Computed values

The band of the O-H stretch of hydrogen-bonded OH bonded to Si (the lower in wavenumber of 2 such; one mode per cell) at the reacting site before the step Sn-O-H* + HfCl4 → Sn-O-HfCl3* + HCl (earlier: SnCl4 binds at O-H and loses Cl as HCl, then H2O replaces the grafted group's Cl with OH, releasing HCl (three times)) on hydroxylated α-cristobalite SiO2(101) (single silanols, 4.9 OH/nm²) (1.6 nm² supercell) was studied in PBEsol (remark: such values missed their lab check in r2SCAN+rVV10), where its harmonic wavenumber equals 3103 cm-1.
The band of the up-and-down vibration of H bonded to three Ru (mixed with the in-plane vibration of H bonded to three Ru; one mode per cell) at the reacting site after the step BH3 → BH2* + H* on clean Ru(0001) (1.0 nm² supercell) was studied in PBEsol (remark: such values missed their lab check in r2SCAN+rVV10; the product may have lower forms), where its harmonic wavenumber equals 1254 cm-1.
The band of the N-C stretch of CH2 bonded to C and N (mixed with the N-C stretch of CH3 bonded to N; the highest in wavenumber of 4 such; one mode per cell) at the reacting site after the step Hf(NEtMe)4 → Hf(NEtMe)3* + NEtMe* on clean β-Si3N4(0001) slab (1.5 nm² supercell) was studied in rev-vdW-DF2 (remark: such values missed their lab check in r2SCAN+rVV10; the product may have lower forms), where its harmonic wavenumber equals 1169 cm-1.
The band of the antisymmetric C-H stretch of CH3 bonded to two Zn (the lower in wavenumber of 2 such; one mode per cell) at the reacting site after the step AlMe2* → AlMe* + Me* (earlier: AlMe3 monomer dissociates at its bond to Me) on bare amorphous InGaZnO4 (1.2 nm² cell) was studied in rev-vdW-DF2 (remark: such values missed their lab check in r2SCAN+rVV10; one small patch, and a learned potential made the glass; the product may have lower forms), where its harmonic wavenumber equals 2953 cm-1.
The band of the umbrella of CH3 bonded to Si (3 modes per cell) at the reacting site after the step SiMe3(NMe2) → SiMe3* + NMe2* on clean Al(111) (1.1 nm² supercell) was studied in PBEsol (remark: such values missed their lab check in r2SCAN+rVV10; the product may have lower forms), where its harmonic wavenumber (intensity-weighted mean) equals 1188 cm-1.
N on O's site next to a vacancy of Y in cubic Y2O3 [Ia-3] (charge +1, C1 symmetry, local vibrational mode: the highest of 3 found about its light atoms) was studied in PBEsol at r²SCAN's lattice (remark: its lab check passed, but had no case like this; the defect has a further local mode, which wasn't calculated), where its harmonic wavenumber equals 1052 cm-1.
The band of the W-F stretch of F bonded to W (one mode per cell) at the reacting site before the step WF5* → WF4* + F* (earlier: WF6 dissociates at its bond to F) on clean Mo(110) (1.1 nm² supercell) was studied in PBEsol (remark: such values missed their lab check in r2SCAN+rVV10), where its harmonic wavenumber equals 608 cm-1.
The band of the S-H stretch of SH bonded to Ge and Hf (one mode per cell) at the reacting site after the step S-H* + HfCl4 → S-HfCl3* + HCl on SH/H-terminated Ge(100)-(2×1) (one of each per dimer, all SH on the same side of the dimer row) (1.3 nm² supercell) was studied in PBEsol (remark: the product may have lower forms), where its harmonic wavenumber equals 2557 cm-1.
Within r2SCAN, carbon incorporated on the arsenic sublattice next to tin incorporated on the indium sublattice in CuAu-I ordered GaInAs2 [P-4m2, tetragonal] (In and Ga in alternate (001) planes (the real alloy is mostly random), charge 0, Cs symmetry, local vibrational mode: the highest of 3) is found to have a harmonic wavenumber of 521 cm-1, a harmonic wavenumber (64-site cell, one k-point) of 533 cm-1 and a harmonic wavenumber (¹³C in place of ¹²C at the defect's C) of 501 cm-1.
Al on Ge's site next to P on Ge's site in α-quartz GeO2 [P3121] (charge 0, C1 symmetry, local vibrational mode: the 2nd highest of 12, mainly a stretch of O-P) was studied in r2SCAN (remark: its lab check passed, but had no case like this), where its harmonic wavenumber equals 1065 cm-1 and its harmonic wavenumber (¹⁸O in place of ¹⁶O at an O 1.55 Å from the defect's P) equals 1021 cm-1.
Within HSE06 at r²SCAN's lattice, magnesium incorporated on the zirconium sublattice next to silicon incorporated on the zirconium sublattice in monoclinic zirconia [P21/c, monoclinic] (charge -2, C1 symmetry, local vibrational mode: the highest of 3) (remark: its lab check passed, but had no case like this; the structure may be metastable in r2SCAN) is found to have a harmonic wavenumber of 929 cm-1.
The band of the rock of CH3 bonded to N (the 2nd highest in wavenumber of 3 such; one mode per cell) at the reacting site after the step SiMe3* → SiMe2* + Me* (earlier: SiMe3(NMe2) dissociates at its bond to NMe2) on clean Ir(111) (1.0 nm² supercell) was studied in PBEsol (remark: such values missed their lab check in r2SCAN+rVV10; the product may have lower forms), where its harmonic wavenumber equals 1075 cm-1.
Within PBEsol, the band of the Ga-O stretch of O bonded to Ga and Mo (mixed with the skeletal bend at Mo bonded to Cl and three O; one mode per cell) at the reacting site after the step O-H* + MoO2Cl2 → O-MoO2Cl* + HCl on GaAs(110), with one OH on each top Ga and one H on each top As (1.4 nm² cell) (remark: the product may have lower forms) is found to have a harmonic wavenumber of 348 cm-1.
Within RPBE at r²SCAN's lattice, boron incorporated on the gallium sublattice next to interstitial nitrogen in wurtzite gallium nitride [P63mc, hexagonal] (charge +1, Cs symmetry, local vibrational mode: the highest of 8, mainly a stretch of N-N) is found to have a harmonic wavenumber of 1447 cm-1.
Aluminum incorporated on the zinc sublattice next to a zinc-site vacancy in wurtzite zinc oxide (charge -1, C1 symmetry, local vibrational mode: the 5th highest of 7 found about its light atoms, in a phonon gap) was studied in r2SCAN (remark: its lab check passed, but had no case like this; the defect has a further local mode, which wasn't calculated), where its harmonic wavenumber equals 348 cm-1.
Beryllium incorporated on the gallium sublattice next to hydrogen at an interstitial site in zinc blende gallium antimonide (charge 0, C3v symmetry, local vibrational mode: the highest of 4, mainly a stretch of Sb-H) was studied in r2SCAN (remark: rough, as the stretch pulls hard on its neighbours), where its harmonic wavenumber equals 1825 cm-1, its harmonic wavenumber (64-site cell, one k-point) equals 1736 cm-1 and its harmonic wavenumber (D in place of the defect's H) equals 1295 cm-1.
Within r²SCAN+rVV10, the band of the bend of OH bonded to two Hf (the higher in wavenumber of 2 such; one mode per cell) at the reacting site before the step O-MoF5* + H2O → O-MoF4(OH)* + HF (earlier: MoF6 binds at O-H and loses F as HF) on hydroxylated monoclinic HfO2(-111) with terminal and bridging OH densities of 2.3 and 2.3 nm⁻² respectively (1.3 nm² supercell) (remark: such values missed their lab check in r2SCAN+rVV10; other bonds also changed, which the equation doesn't show) is found to have a harmonic wavenumber of 784 cm-1.
Within r²SCAN+rVV10, the band of the antisymmetric deformation of CH3 bonded to Si (6 modes per cell) at the reacting site after the step O-H* + SiMe3(NMe2) → O-SiMe3* + HNMe2 on hydroxylated h-La2O3(0001) slab carrying 10.0 OH groups per nm² (1.2 nm² supercell) (remark: such values missed their lab check in r2SCAN+rVV10; one of several forms of this termination; the product may have lower forms) is found to have a harmonic wavenumber (intensity-weighted mean) of 1443 cm-1 and a harmonic wavenumber with D in place of H of 1042 cm-1.
Within PBEsol, the band of the antisymmetric deformation of CH3 bonded to C (mixed with the scissor of CH2 bonded to C and Ru; C-C stretch of C bonded to three C and Ru; 6 modes per cell) at the reacting site after the step Ru(dmbd)(CO)3 → Ru(dmbd)(CO)2* + CO (dmbd = 2,3-dimethylbutadiene) on hydroxylated α-Al2O3(0001) with a bridging OH density of 15.3 nm⁻² (1.4 nm² supercell) (remark: such values missed their lab check in r2SCAN+rVV10; the product may have lower forms) is found to have a harmonic wavenumber (intensity-weighted mean) of 1447 cm-1.
Within rev-vdW-DF2, the band of the Ge-H stretch of GeH bonded to three Si (one mode per cell) at the reacting site before the step Cl* + H* → HCl(g) (at an adatom and the nearest rest atom (Si-Cl and Ge-H)) on otherwise clean Si(111)-2×2 with adatoms (1.5 nm² supercell) is found to have a harmonic wavenumber of 1984 cm-1.
Within r²SCAN+rVV10, the band of the antisymmetric C-H stretch of CH3 bonded to Si (6 modes per cell) at the reacting site after the step O-H* + SiMe3(NMe2) → O-SiMe3* + HNMe2 on O-terminated TiN(111) (a full O layer at the next N sites) with H on 1/3 of the O atoms (0.9 nm² supercell) (remark: such values missed their lab check in r2SCAN+rVV10; an idealized termination; the product may have lower forms) is found to have a harmonic wavenumber (intensity-weighted mean) of 3098 cm-1, an anharmonic wavenumber (Morse estimate) of 2971 cm-1 and a harmonic wavenumber with D in place of H of 2290 cm-1.
The band of the O-H stretch of weakly hydrogen-bonded OH bonded to Si (2 modes per cell) at the reacting site after the step O-H* + HfCl4 → O-HfCl3* + HCl on Si0.5Ge0.5(100) with OH bonded to each dimer's Si and H bonded to its Ge, alternating from side to side along the dimer row (1.2 nm² supercell) was studied in r²SCAN+rVV10 (remark: one random arrangement of the alloy; the product may have lower forms), where its harmonic wavenumber (intensity-weighted mean) equals 3762 cm-1 and its harmonic wavenumber with D in place of H equals 2740 cm-1.
Within HSE06 at r²SCAN's lattice, titanium incorporated on the hafnium sublattice next to hydrogen at an interstitial site in HZO (HfZrO4) [Pc, monoclinic] (polar orthorhombic phase, Hf and Zr in alternate (001) planes, charge -3, C1 symmetry, local vibrational mode: the 2nd highest of 3) is found to have a harmonic wavenumber of 1372 cm-1.